| Compound | Symmetry | System | Method | Remark | Result |
|---|---|---|---|---|---|
| SiC (carborundum) | F-43m | (100) cleavage, cleavage between adjacent Si and C planes spaced 1.09 Å apart | PBEsol on rescaled r²SCAN geometries | not checked against measurements | critical stress σc for rigid cleavage, estimated at the r²SCAN peak-stress opening 84.8 GPa |
| romarchite (tin(II) oxide) | - | oxygen vacancy (V_O), spin magnetic moments of 1 and 0 μB in charge states +1 and 0, respectively | HISS | one charge is never the lowest (negative U); such values missed their lab check | Franck–Condon energy EFC in final charge state +1, from the ground-state geometry of initial charge state 0 0.47 eV; Huang–Rhys factor in charge state +1, starting from the geometry of charge state 0 22; ħΩ (charge +1, +1/0 configuration coordinate) 17 meV; Franck–Condon energy EFC in final charge state 0, from the ground-state geometry of initial charge state +1 0.52 eV; Huang–Rhys factor in charge state 0, starting from the geometry of charge state +1 23; ħΩ (charge 0, +1/0 configuration coordinate) 18 meV |
| gas-phase dissociative ionization e⁻ + nacnac → CH3NC(CH3)CHC(CH3)N + CH3⁺ + 2 e⁻ | - | parent molecule: the neutral radical of the N,N'-dimethyl-2,4-pentanediiminato ligand | CCSD(T)//ωB97X-D3(BJ) | not checked against measurements | thermochemical threshold Eth(0 K) 12.81 eV |
| amorphous mixed oxide of indium, gallium and zinc in the atomic proportions 3:2:1 | - | Ga atom (bonded to 4 O; 3.03 Å from the defect) at an O vacancy holding two H (charge 0; as two H on metals; the missing O was bonded to 1 In, 1 Ga and 1 Zn; nearest metals Ga at 1.8 Å, Zn at 1.9 Å, In at 2.2 Å, Ga at 3.2 Å and Ga at 3.5 Å) | r2SCAN | not checked against measurements; a learned potential made the glass; with the core hole its sign may differ | initial-state Ga 1s core-level shift (CLS) from the mean Ga binding energy in the defect-free film 0.25 eV; initial-state ΔBE(Ga 1s) vs. the same atom without the defect 0.29 eV |
| As2Se3 with an amorphous structure | - | one triplet O2 molecule, static structure, most stable location in one simulation box, center-to-nearest-atom distance in undisturbed glass: 2.8 Å, shortest contact: O···As 3.00 Å | r²SCAN+rVV10 | a learned potential made the glass; the search can miss sites where the gas takes an electron or reacts | QTAIM charge of the molecule -0.11 e; integrated spin density on the molecule divided by the free-molecule value 0.95; bond length of the molecule 1.230 angstrom; largest atomic displacement u_max (glass atoms only) 0.65 angstrom; strain energy E_strain of the host glass 0.06 eV |
| near-interfacial V_O defect with one H atom added, a-Al2O3 on a-SiO2 | - | 0.5 Å from interface 1 on the amorphous SiO2 side | HSE06 | one site in one model; an unsure charge correction; not checked against measurements | ΔE_pass relative to H2 molecules, EF at mid-gap of a-Al2O3 (negative = exothermic) -1.11 eV |
| GaAl3P4 | P-43m | Cd on Ga's site, an ordered alloy | r2SCAN | - | d_min(Cd–P), q = +1 2.51 angstrom; displacement of Cd from the lattice site in charge state +1 0.05 angstrom; d_min(Cd–P), q = 0 2.51 angstrom; displacement of Cd from the lattice site in charge state 0 0.04 angstrom; d_min(Cd–P), q = -1 2.53 angstrom; displacement of Cd from the lattice site in charge state -1 0.00 angstrom |
| interstitial Ga atom in the vicinity of the a-Al2O3/a-InGaZn4O7 interface | - | 4.7 Å into the amorphous Al2O3 from interface 1, bonded to 5 O at charge +3, bonded to 1 Al + 2 O at charge +1 | HISS | one site in one model; shallow levels aren't counted | most stable charge state over the full EF range of the a-InGaZn4O7 bandgap 3 e |
| Si2H6 adsorbed on Ni/Si-terminated NiSi(111) precovered with 2.6 PF3 per nm² | - | 1.16 nm² cell | rev-vdW-DF2 | - | max. Si-H bond length (adsorbate) 1.51 angstrom; d_Si–Si of the adsorbed species 2.35 angstrom |
| hydroxylated monoclinic HfO2(-111) slab carrying 2.3 bridging and 2.3 terminal OH groups per square nanometer | - | band of the O-H stretch of OH bonded to two Hf (2 modes per cell) at the reacting site before the step O-H* + HfCp2Cl2 → O-Hf(C5H5)2Cl* + HCl, supercell cross-section 1.3 nm² | r²SCAN+rVV10 | such values missed their lab check in r2SCAN+rVV10; other bonds also changed, which the equation doesn't show | intensity-weighted centroid of the harmonic frequencies 3761 cm-1; band position with Morse anharmonic correction 3574 cm-1; harmonic vibrational frequency upon H-to-D isotopic substitution 2736 cm-1 |
| [WF2(OH)4]²⁻ in aqueous solution | - | octahedral coordination, spin triplet | B3LYP-D4/C-PCM with no outer waters | - | shortest tungsten–fluorine bond length 2.041 angstrom; length of the longest tungsten–fluorine bond 2.080 angstrom; shortest W–O(hydroxide) distance 1.996 angstrom; W–OH bond length (max) 2.080 angstrom |
| reaction Si2Cl6* → 2 SiCl3* on Si-terminated tetragonal MoSi2(112) precovered with 4.8 I per nm² | - | cell cross-section 1.24 nm^2 | rev-vdW-DF2 | this method missed its lab check on clean surfaces' barriers; the barrier may be too high, as the path starts above the reactants' lowest state; the surface itself rearranges; the layer rearranges into a higher form than its reference, and a lower one may exist; the clean surface's value is doubtful | transition-state energy relative to that on the clean surface, both referenced to the gas phase 2.31 eV |